| compound | symmetry | case | functional | remark | result |
|---|---|---|---|---|---|
| BiCoO(AsO4) | No. 2 | - | r2SCAN+U | without LO-TO splitting | maximum zone-center phonon frequency (no LO-TO splitting) 832 cm^-1 |
| ordered In0.75Al0.25As | No. 215 | conduction-band electrons | r2SCAN + SOC | The undoped crystal's own electrons and holes change the coefficient by 10 μV/K or more up to 10¹⁸ per cm³ at 900 K, and the second set's often at heavier doping and lower temperature too. Those values hang on the gap, and on giving electrons and holes the same relaxation time. r2SCAN usually makes a gap too narrow. HSE06 gives these bands a gap of 0.93 eV | Seebeck coefficient at 300 K and a carrier concentration of 1e+18 cm⁻³ -142 uV/K; Seebeck coefficient at 300 K and a carrier concentration of 1e+19 cm⁻³ -44 uV/K |